Simulation summary

the gas-phase dissociative ionization e⁻ + NbF5(NMe3) → NbF4(NMe3) + F⁺ + 2 e⁻
functional: r2SCAN-D4//ωB97X-D3(BJ)
remark: not checked against measurements
0 K thermochemical limit for the reaction: 23.15 eV

gas-phase dissociative ionization e⁻ + YEt2(NH2) → YEt(NH2) + C2H5⁺ + 2 e⁻
functional: CCSD(T)//ωB97X-D3(BJ)
remark: not checked against measurements
0 K thermochemical limit for the reaction: 10.86 eV

gas-phase ion-pair formation e⁻ + Ga(NMe2)3 → Ga(NMe2)2⁻ + NMe2⁺ (rearranged) + e⁻
functional: r2SCAN-D4//ωB97X-D3(BJ)
remark: not checked against measurements
0 K thermochemical limit for the reaction: 7.27 eV

gas-phase ion-pair formation e⁻ + Mg(SiMe3)2 → Mg(SiMe3)⁺ + SiMe3⁻ + e⁻
functional: r2SCAN-D4//ωB97X-D3(BJ)
remark: not checked against measurements
0 K thermochemical limit for the reaction: 7.24 eV

gas-phase dissociative electron attachment e⁻ + In(SiMe3)Cl2 → In(SiMe3)Cl⁻ + Cl
functional: CCSD(T)//ωB97X-D3(BJ)
remark: not checked against measurements
0 K thermochemical limit for the reaction: 1.95 eV

gas-phase dissociative electron attachment e⁻ + B(NH2)(NHtBu)2 → B(NHtBu)2⁻ + NH2
functional: PBE0-D3(BJ)//ωB97X-D3(BJ)
remark: not checked against measurements
0 K thermochemical limit for the reaction: 4.92 eV

gas-phase dissociative ionization e⁻ + Y(OH)(OEt)2 → Y(OEt)2 + OH⁺ + 2 e⁻
functional: CCSD(T)//ωB97X-D3(BJ)
remark: not checked against measurements
0 K thermochemical limit for the reaction: 18.22 eV

gas-phase dissociative ionization e⁻ + Mn(OH)(acac) → Mn(acac) + OH⁺ + 2 e⁻, acac: acetylacetonato
functional: B2GP-PLYP-D3(BJ)//ωB97X-D3(BJ)
remark: not checked against measurements
0 K thermochemical limit for the reaction: 17.29 eV

the gas-phase dissociative ionization e⁻ + Ni(vtms)(CO)3 → Ni(CO)3 + SiMe3(vinyl)⁺ + 2 e⁻, vtms: vinyltrimethylsilane
functional: PBE0-D3(BJ)//ωB97X-D3(BJ)
remark: not checked against measurements; the double hybrid and the other functionals disagree
0 K thermochemical limit for the reaction: 9.70 eV

dissociation of an isolated NbF₂Cl₃ molecule into NbFCl₃ and F⁻ upon capture of a free electron
functional: CCSD(T)//ωB97X-D3(BJ)
remark: not checked against measurements; some of this molecule's thresholds have a large triples correction
0 K thermochemical limit for the reaction: 1.44 eV

dissociative electron ionisation of isolated W(CO)₃(PH₃) (products: W(CO)₃, PH₃⁺, 2 e⁻)
functional: CCSD(T)//ωB97X-D3(BJ)
remark: not checked against measurements
0 K thermochemical limit for the reaction: 11.34 eV

the gas-phase dissociative ionization e⁻ + YPhCl2 → YPhCl⁺ + Cl + 2 e⁻
functional: ωB97M-V//ωB97X-D3(BJ)
remark: not checked against measurements
0 K thermochemical limit for the reaction: 11.18 eV

gas-phase dissociative electron attachment e⁻ + PtMe2(PMe3) → PtMe2⁻ + PMe3
functional: ωB97M-V//ωB97X-D3(BJ)
remark: not checked against measurements
0 K thermochemical limit for the reaction: 0.79 eV

gas-phase ion-pair formation e⁻ + Cr(CO)4(SMe2) → Cr(CO)4⁻ + Me2S⁺ + e⁻
functional: PBE0-D3(BJ)//ωB97X-D3(BJ)
remark: not checked against measurements
0 K thermochemical limit for the reaction: 8.20 eV

gas-phase dissociative electron attachment e⁻ + Ta(CH2SiMe3)Cl4 → TaCl4⁻ + CH2SiMe3
functional: PBE0-D3(BJ)//ωB97X-D3(BJ)
remark: not checked against measurements; a ground state's spin is unsure
0 K thermochemical limit for the reaction: 0.80 eV

dissociative ionization of gas-phase PtF(acac) via e⁻ + PtF(acac) → PtF + acac⁺ (rearranged isomer) + 2 e⁻, acac: acetylacetonato
functional: r2SCAN-D4//ωB97X-D3(BJ)
remark: not checked against measurements
0 K thermochemical limit for the reaction: 12.60 eV

gas-phase reaction e + ScCl₂(NiPr₂) → ScCl(NiPr₂) + Cl⁺ + 2e
functional: B2GP-PLYP-D3(BJ)//ωB97X-D3(BJ)
remark: not checked against measurements
0 K thermochemical limit for the reaction: 18.37 eV

gas-phase dissociative electron attachment e⁻ + Co(vtms)(CO)2(NO) → Co(CO)2(NO)⁻ + SiMe3(vinyl), vtms: vinyltrimethylsilane
functional: B2GP-PLYP-D3(BJ)//ωB97X-D3(BJ)
remark: not checked against measurements
0 K thermochemical limit for the reaction: -0.30 eV

gas-phase dissociative ionization e⁻ + PMe2(SiMe3) → PMe2⁺ + SiMe3 + 2 e⁻
functional: ωB97M-V//ωB97X-D3(BJ)
remark: not checked against measurements
0 K thermochemical limit for the reaction: 10.90 eV

gas-phase dissociative electron attachment e⁻ + MoCpMe2 → MoMe2⁻ + Cp
functional: CCSD(T)//ωB97X-D3(BJ)
remark: not checked against measurements; a ground state's spin is unsure
0 K thermochemical limit for the reaction: 2.82 eV

gas-phase dissociative electron attachment e⁻ + ScH(NEtMe)2 → ScH(NEtMe)⁻ (rearranged) + NEtMe
functional: ωB97M-V//ωB97X-D3(BJ)
remark: not checked against measurements
0 K thermochemical limit for the reaction: 3.20 eV

dissociative electron ionisation of isolated HfF₄(OH₂) (products: HfF₄, H₂O⁺, 2 e⁻)
functional: CCSD(T)//ωB97X-D3(BJ)
remark: not checked against measurements
0 K thermochemical limit for the reaction: 13.29 eV

gas-phase dissociative electron attachment e⁻ + Pt(CO)3(PMe3) → Pt(CO)2(PMe3)⁻ + CO
functional: ωB97M-V//ωB97X-D3(BJ)
remark: not checked against measurements
0 K thermochemical limit for the reaction: 0.27 eV

gas-phase dissociative ionization e⁻ + CoCp(thf) → Co(thf)⁺ + Cp + 2 e⁻, thf: tetrahydrofuran
functional: B2GP-PLYP-D3(BJ)//ωB97X-D3(BJ)
remark: not checked against measurements
0 K thermochemical limit for the reaction: 9.16 eV

the gas-phase dissociative ionization e⁻ + ScH(iPr)2 → Sc(iPr)2⁺ (rearranged) + H + 2 e⁻
functional: CCSD(T)//ωB97X-D3(BJ)
remark: not checked against measurements
0 K thermochemical limit for the reaction: 8.15 eV

gas-phase dissociative ionization e⁻ + GaMe3(py) → GaMe3⁺ + pyridine + 2 e⁻, py: pyridine
functional: r2SCAN-D4//ωB97X-D3(BJ)
remark: not checked against measurements
0 K thermochemical limit for the reaction: 9.17 eV

the gas-phase dissociative electron attachment e⁻ + Ir(allyl)(CO)2 → Ir(CO)2 + allyl⁻
functional: CCSD(T)//ωB97X-D3(BJ)
remark: not checked against measurements
0 K thermochemical limit for the reaction: 3.05 eV

gas-phase ion-pair formation e⁻ + AsH(NEt2)2 → As(NEt2)2⁺ + H⁻ + e⁻
functional: ωB97M-V//ωB97X-D3(BJ)
remark: not checked against measurements
0 K thermochemical limit for the reaction: 7.73 eV

gas-phase electron-impact dissociative ionization e + Cr(CO)₄(PF₃) → Cr(CO)₃(PF₃)⁺ + CO + 2e
functional: B2GP-PLYP-D3(BJ)//ωB97X-D3(BJ)
remark: not checked against measurements; a ground state's spin is unsure
0 K thermochemical limit for the reaction: 9.81 eV

gas-phase reaction e + BCl₂(NC₄H₈) → BCl(NC₄H₈) + Cl⁺ + 2e, ligand: pyrrolidino
functional: ωB97M-V//ωB97X-D3(BJ)
remark: not checked against measurements
0 K thermochemical limit for the reaction: 18.30 eV

gas-phase dissociative ionization e⁻ + CoCp(C2Me2)(CO) → CoCp(CO) + MeC≡CMe⁺ + 2 e⁻, C2Me2: 2-butyne
functional: ωB97M-V//ωB97X-D3(BJ)
remark: not checked against measurements; the double hybrid and the other functionals disagree
0 K thermochemical limit for the reaction: 9.94 eV

gas-phase dissociative electron attachment e⁻ + AuMe(PMe3) → Au(PMe3)⁻ (as loosely held pieces) + CH3
functional: CCSD(T)//ωB97X-D3(BJ)
remark: not checked against measurements
0 K thermochemical limit for the reaction: 1.91 eV